Computed values

## thermal ALD of Ru on Ru(10-11) from (1-isopropyl-4-methylbenzene)(cyclohexa-1,3-diene)ruthenium and O2, doses: 10 Pa for 2 s then 100 Pa for 10 s, with 5 s purges, chd: 1,3-cyclohexadiene, cymene: p-cymene
a mean-field microkinetic model on r2SCAN+rVV10//rev-vdW-DF2 (worse than guessing on published processes) results
remark: this model missed its lab check; the model has no sink for the precursor's carbon, so any that stays limits growth; saturation is unsure, as dense layers rebuild the surface; no growth of Ru, with solid RuO2 favoured; that may be false, as this functional puts deposition too far uphill
net Ru growth per cycle (100 °C): 0.00 atoms/nm²
net Ru growth per cycle (200 °C): 0.00 atoms/nm²